Hf3AlN (Cmcm); PBEsol; DOS near EF (about ±0.4 eV) 0.507 states/eV per atom; G_VRH 103.9 GPa; Young's modulus E in the Hill approximation 256.7 GPa; Poisson's ratio from the Hill-averaged bulk and shear moduli 0.235; polycrystalline longitudinal elastic wave velocity vl 5.060 km/s; transverse wave speed cT in a polycrystalline solid 2.979 km/s; vs expt.: Hf3AlN (phase not stated): shear modulus 100 GPa (ceramic), Young's modulus 246 GPa (ceramic)
La2AgAs (Cmcm), (001) surface plane, 8.8 Å thick film; HSE06; computed Eg 0.00 eV
B4PAsSb2 (R3m), neutral antimony vacancy defect (Vac_Sb) (site 2 of 2), 32-site supercell; r2SCAN (remark: doubtful); maximum local spin moment 0.377 μ_B
InGa7Se5S3 (P3m1), neutral sulfur vacancy defect (Vac_S) (site 2 of 3), 48-atom supercell, elemental reference states; r2SCAN+D3(BJ); energy of formation 2.35 eV
Sc2BiSbO8 (Cmmm), (010) surface, 3.5 Å film; HSE06; surface energy σ 0.96 J m-2
CaAlGaB2O7 (R3c); MACE-MPA-0 (machine-learned potential); G_VRH 35.92 GPa; Young's modulus E in the Hill approximation 96.07 GPa; maximum zone-centre vibrational frequency of the computational cell 1228 cm⁻¹; ΔE_mix vs. R-3c CaAl2B2O7 and R-3c CaGa2B2O7 -2.151 meV/atom; Poisson's ratio from the Hill-averaged bulk and shear moduli 0.337; polycrystalline longitudinal elastic wave velocity vl 7.345 km/s
In3GaAs3Sb (Pm); r2SCAN; cell parameter a 7.504 Å; b lattice parameter 4.309 Å; unit-cell parameter c 7.520 Å
Ti4CoSn (P4/mcc); r2SCAN; cell parameter a 6.209 Å; unit-cell parameter c 5.311 Å
boron monoselenide (BSe), atomically thin sheet; r2SCAN+D3(BJ)-ATM; VBM depth below vacuum 5.86 eV
magnesium sulphide (MgS) (P6_3mc), (10-10) surface plane, 10.4 Å thick film; r2SCAN+D3(BJ); VBM depth below vacuum 4.46 eV
Pd3Zn2O8 (C2/m), (110) surface plane, 10.0 Å thick film; HISS (remark: doubtful: it includes the strain energy of another functional's geometry); surface energy σ 1.44 J m-2
TiNb2 (I4/mmm), neutral titanium vacancy defect (Vac_Ti), 27-site supercell; r2SCAN; DOS near EF (about ±0.4 eV) 1.404 states/eV per atom
Mo5Ag (C2/m), neutral molybdenum vacancy defect (Vac_Mo) (site 2 of 3), in the silver-rich limit, using a cell of 36 atoms; HSE06 (remark: doubtful: it includes the strain energy of another functional's geometry); energy of formation 3.51 eV
CaLaZnIn (F-43m), Ga substituting for In, 1 in 8; r2SCAN+SOC (remark: doubtful: it includes the strain energy of another functional's geometry); substitution energy 0.03 eV
two-layer pseudowollastonite (CaSiO3) (C2/c), Cr substituting for Si (site 2 of 2), 1 in 6; PBEsol; substitution energy 3.74 eV
In5Ga3Se4S4 (P1), I substituting for Se (site 2 of 4), 1 in 8; r2SCAN+D3(BJ) (remark: doubtful: it includes the strain energy of another functional's geometry); substitution energy 1.49 eV
Ni4Au2Si7, (001) thin film, ca. 8 Å thick; TM; DOS near EF (about ±0.2 eV) 0.465 states/eV per atom
Co2Pt3Cu (P4/mmm), (101) surface plane, 5.2 Å thick film; PBEsol+SOC; vacuum work function 5.19 eV
ScGaMgO4 (R3m), Ag substituting for Mg, 1 in 4; mBJ; net spin magnetisation per cell 1 μ_B; maximum local spin moment 0.492 μ_B
Cu8In (I4/mmm), (100) surface plane, 7.8 Å thick film; HISS (remark: doubtful: it includes the strain energy of another functional's geometry); surface energy σ 1.43 J m-2
YCuS2 (P2_12_12_1), substitutional nitrogen impurity at the sulfur site (N_S) (site 1 of 2), 1 out of 16; DSH (remark: doubtful); computed max. energy gap near EF 1.916 eV
Na2TlAs (P2_1/m), neutral native sodium interstitial (Na_i), 32-atom supercell, elemental reference states; MACE-MPA-0 (machine-learned potential) (remark: doubtful: the cells may differ in a second way, such as a distortion that only some of them made, so their differences needn't come from the stated change); energy of formation 0.39 eV
Rb2CaBr4 (C2/m), Te substituting for Br (next to 2 Ca), 1 in 20; MACE-MPA-0 (machine-learned potential); substitution energy 2.32 eV
BaNiSi (P4/nmm), (100) surface, 8.0 Å film; PBEsol; DOS near EF (about ±0.2 eV) 0.749 states/eV per atom
Rb2MgFeH6 (P-3m1), (11-20) surface plane, 11.9 Å thick film; r2SCAN; VBM depth below vacuum 2.49 eV
WMn2Si (Fm-3m), (110) surface plane, 8.1 Å thick film; HISS; magnetic moment 0.57 μB per atom
FeZnSnO4 (Imma); r2SCAN+rVV10; DOS near EF (about ±0.4 eV) 0.172 states/eV per atom; spin polarisation in the vicinity of the Fermi level -89.47 %; maximum local spin moment 3.598 μ_B
Y3In3TiS8 (R-3m), neutral titanium-on-indium antisite defect (Ti_In), 30-site supercell; r2SCAN; net spin magnetisation per cell 3 μ_B; maximum local spin moment 1.707 μ_B
KNa5As2 (Immm); SCAN+rVV10 (remark: doubtful: so small a gap may close between the k-points); computed Eg 0.08 eV
CsPbInCl6 (P312); PBE0; computed max. energy gap near EF 5.262 eV; computed gap between the highest occupied and lowest unoccupied levels 5.262 eV
NaUO4 (R-3m), neutral uranium vacancy defect (Vac_U), 24-site supercell; LDA+U (remark: doubtful); DOS near EF (about ±0.4 eV) 0.467 states/eV per atom; spin polarisation in the vicinity of the Fermi level -27.10 %
MgCu4Sn-type MgLaNi4, substitutional lithium impurity at the magnesium site (Li_Mg), 1 out of 4; r2SCAN; cell parameter a 7.052 Å; mean dopant–neighbour distance over the 16 closest atoms 2.963 Å; relative change in volume per atom -0.968 %